DFT results

## monoclinic Co₃(P₂O₇)₂ [No. 14]
r2SCAN+U results
shear modulus: 51 GPa
Young's modulus E: 122 GPa

## orthorhombic PbMnO(BO₃) [No. 62]
r2SCAN+U results
shear modulus: 32 GPa
Young's modulus E: 81 GPa

## Cu3TaSe2S2 [Cmm2]
r²SCAN results
shear modulus: 26 GPa
Young's modulus E: 64 GPa

## WC-type hafnium nitride
r²SCAN results
shear modulus: 158 GPa
Young's modulus E: 392 GPa
measured: HfN (Fm-3m): shear modulus = 141 GPa (isotropic average); HfN (rock salt, Fm-3m): Young's modulus = 411 GPa

## rhombohedral Hf₃N [No. 167]
r²SCAN results
shear modulus: 88 GPa
Young's modulus E: 223 GPa

## monoclinic chromium metaphosphate [No. 9]
r2SCAN+U results
shear modulus: 54 GPa
Young's modulus E: 128 GPa

## hexagonal yttrium oxysulfide
r²SCAN results
shear modulus: 71 GPa
Young's modulus E: 179 GPa

## hexagonal IrAl₃ [No. 194]
r²SCAN results
shear modulus: 63 GPa
Young's modulus E: 168 GPa

## γ-Nb4N3 [I4/mmm]
GGA-PBEsol results
shear modulus: 155 GPa
Young's modulus E: 398 GPa

## orthorhombic BaDy₂O₄ [No. 62]
r2SCAN+rVV10 results
shear modulus: 66 GPa
Young's modulus E: 169 GPa

## tetragonal CaHgCd₂Se₄ [No. 121]
r2SCAN+rVV10 results
shear modulus: 9 GPa
Young's modulus E: 26 GPa

## YCu3Te3 [R-3]
r²SCAN results
shear modulus: 15 GPa
Young's modulus E: 42 GPa

## Ti5Si2C3 [R-3m]
r²SCAN results
shear modulus: 142 GPa
Young's modulus E: 340 GPa

## rhombohedral MgIn₁₀O₁₆ [No. 160]
r²SCAN results
shear modulus: 40 GPa
Young's modulus E: 111 GPa

## cubic Co₃Ni [No. 221]
r²SCAN results
shear modulus: 87 GPa
Young's modulus E: 230 GPa

## LaCo2Ga9 [P6/mmm]
GGA-PBEsol results
shear modulus: 42 GPa
Young's modulus E: 109 GPa

## cubic Cs₂BiHgI₆ [No. 225]
r2SCAN+rVV10 results
shear modulus: 6 GPa
Young's modulus E: 17 GPa

## tetragonal Ni₃₄Tc₃O₄₀ [No. 139]
r2SCAN+U results
shear modulus: 94 GPa
Young's modulus E: 242 GPa

## MgHgTe2 [R3m]
r2SCAN+rVV10 results
shear modulus: 13 GPa
Young's modulus E: 35 GPa

## orthorhombic PrRu₂SiC [No. 63]
r²SCAN results
shear modulus: 82 GPa
Young's modulus E: 215 GPa

## tetragonal MgHgSn₂P₄ [No. 82]
r²SCAN results
shear modulus: 31 GPa
Young's modulus E: 79 GPa

## monoclinic Be₂Sn₂As₃P [No. 5]
r²SCAN results
shear modulus: 49 GPa
Young's modulus E: 119 GPa

## orthorhombic NdGeH [No. 63]
r²SCAN results
shear modulus: 49 GPa
Young's modulus E: 122 GPa

## monoclinic OsSbSe [No. 14]
r²SCAN results
shear modulus: 98 GPa
Young's modulus E: 241 GPa

## rhombohedral Ba₅La₃Te₈ [No. 166]
r2SCAN+rVV10 results
shear modulus: 23 GPa
Young's modulus E: 57 GPa

## rhombohedral InSnBr₃ [No. 161]
r2SCAN+rVV10 results
shear modulus: 3 GPa
Young's modulus E: 9 GPa

## triclinic Y₄Al₄O₁₁ [No. 1]
r2SCAN+rVV10 results
shear modulus: 116 GPa
Young's modulus E: 288 GPa

## rhombohedral La₆UO₁₂ [No. 148]
r²SCAN results
shear modulus: 53 GPa
Young's modulus E: 140 GPa

## spinel magnesium indium sulfide
r2SCAN+rVV10 results
shear modulus: 27 GPa
Young's modulus E: 73 GPa

## trigonal K₃I₂Br [No. 164]
r²SCAN results
shear modulus: 7 GPa
Young's modulus E: 18 GPa

## orthorhombic CaZnO₂ [No. 33]
r²SCAN results
shear modulus: 20 GPa
Young's modulus E: 56 GPa

## triclinic Li₅Fe₃As₂O₁₀ [No. 1]
r2SCAN+U results
shear modulus: 55 GPa
Young's modulus E: 140 GPa